Calculated properties

Crystal, Symmetry, Method, Lowest optical-branch frequency at the BZ center (negative for an imaginary mode) [1/cm], Average high-frequency dielectric constant, Long-wavelength refractive index n∞ averaged over polarisation directions
YCuSnS3, P21/m, DFT-PBEsol, 44.09, 10.27, 3.205